DFT results

At the r²SCAN+rVV10 level, anatase-type TiO2 with Ti-site co-doping by 2 Mg and 4 Sb per 12 formula units (space group P-1, lowest-energy configuration sampled, fully relaxed at zero pressure) (remark: not checked against measurements) shows a smallest lattice constant of 3.843 Å, a second-largest lattice parameter of 3.857 Å, a largest lattice constant of 9.694 Å, a volume per f.u. of 35.92 Å³ and a maximum atomic offset with respect to the ideal structure of 0.16 Å.